First-principles data

compound  case  method  remark  result
a-HfO₂ (6.7 OH/nm²)  reaction O-H* + MoCp2H2 → O-MoH(C5H5)2* + H2 (MoCp2H2 = bis(cyclopentadienyl)dihydridomolybdenum), lateral cell area 1.19 nm², under 10 Pa of gas  transition-state theory on HSE06-D3(BJ)//r²SCAN+rVV10  r2SCAN+rVV10 missed its lab check on sticking probabilities; one patch of a glass that a learned potential made; with estimated vibrations  log10 of the net rate per site in s⁻¹, ignoring competing reactions (150 °C) -14.3; log10 of the net rate per site in s⁻¹, ignoring competing reactions (250 °C) -9.0; log10 of the net rate per site in s⁻¹, ignoring competing reactions (350 °C) -6.5; log10 of the net rate per site in s⁻¹, ignoring competing reactions (450 °C) -5.6
a-SiO₂ (4.1 OH/nm²)  reaction O-[C10H23Si]* + HfCp(NMe2)3 → O-Hf(C5H5)(NMe2)2* + [C10H23Si]NMe2 (HfCp(NMe2)3 = (cyclopentadienyl)tris(dimethylamido)hafnium) at a full inhibitor layer of (dimethylamino)dimethyl(octyl)silane (bound by SiMe2(nOct)(NMe2) + H* → SiC10H23* + C2H7N; 2.8 per nm²), 1.45 nm² of surface per supercell  r²SCAN+rVV10  an unconfirmed saddle; one patch of a glass that a learned potential made; the slab has a lower form  Bader charge of the reacting O atom at the transition state -1.60 e; Bader charge of the reacting Si atom at the transition state 2.97 e; Bader charge of the reacting Hf atom at the transition state 2.40 e; Bader charge of the reacting N atom at the transition state -1.44 e
bare TiN(100)  reaction Mo(CO)6 → Mo(CO)5* + CO* at a full inhibitor layer of butanoic acid (bound by nPrCOOH → C4H7O2* + ½ H2; 5.6 per nm²), less one molecule per cell,, 1.78 nm² cell  optB88-vdW//r²SCAN+rVV10  not checked against measurements; a product has no bond to the surface, and might desorb  reaction energy (from the separated reactants to the adsorbed products) 0.50 eV
bare W(110) surface  reaction [C4H9S]* + SiH3(NiPr2) → NiPr2* + [C4H9S]SiH3 (SiH3(NiPr2) = (diisopropylamino)silane) at a full inhibitor layer of butanethiol (bound by BuSH → C4H9S* + ½ H2; 6.1 per nm²), less one molecule per cell,, lateral cell area 1.48 nm², under 10 Pa of gas  transition-state theory on rev-vdW-DF2//r²SCAN+rVV10  not checked against measurements; from a constrained structure, not a true saddle; the final products' energy is unknown; the reference layer relaxed to a lower form; with estimated vibrations  log10 of the net rate per site in s⁻¹, ignoring competing reactions (150 °C) -33.6; log10 of the net rate per site in s⁻¹, ignoring competing reactions (250 °C) -27.5; log10 of the net rate per site in s⁻¹, ignoring competing reactions (350 °C) -23.3